Computed values

formula; space group; case; method; density of states within about 0.4 eV of the Fermi level [states/eV per atom]
Ag1 Ca5; #12; Ag_i^{0} defect, 36-atom supercell; optPBE-vdW; 1.085
Al1 As2 B3 P2; #156; -; PBEsol+D3(BJ); 0.153
TiMo3S5Se3; Cm; neutral Se-on-S antisite (site 2 of 5), 24-atom cell; r2SCAN+D3(BJ); 0.273
Ba5 Bi1 Ge2; #140; V_Ba^{0} defect (8-fold site), 32-atom supercell; r2SCAN; 0.403